Calculated properties

crystal, space group, system, theory, remark, result
Nb2FeB2, #127, "neutral iron vacancy (V_Fe), 30 atoms/cell", r2SCAN meta-GGA, -, density of states N(E) averaged over approximately EF ± 0.4 eV 0.396 states/eV per atom; spin polarization near EF 19.81 %; net spin magnetisation per cell 9.781 μB; maximum local spin moment 2.189 μB
Cu2MoCl6, R3, "sheet, 1 layer", vdW-DF2, -, net spin moment 0.2 μB per atom
CoC4N2H4Cl2, -, "neutral carbon-on-chlorine antisite (C_Cl) in a sheet, 26 atoms/cell", DFT-LDA, doubtful, valence band maximum below the vacuum level 4.3 eV
Ca3La4(101), #139, d_slab = 7.4 Å, HSE06 hybrid DFT, doubtful, density of states N(E) averaged over approximately EF ± 0.2 eV 1.189 states/eV per atom
In5As2Sb3, C2/m, "neutral Sb vacancy (site 1 of 2), 30-atom cell", HSE06 hybrid DFT, -, density of states N(E) averaged over approximately EF ± 0.4 eV 0.370 states/eV per atom
WP2 (tungsten diphosphide), #36, "tin-on-phosphorus substitution (Sn_P) (4-fold site), 1 of 24 replaced", DFT (PBEsol), -, ΔE_sub 2.0 eV
CsMnBiCl6, P312, -, r2SCAN+rVV10, doubtful, electron effective mass m* 1.22 mₑ
CsCN5O2, #9, -, DFT (PBEsol), -, volume per atom 17 Å^3/atom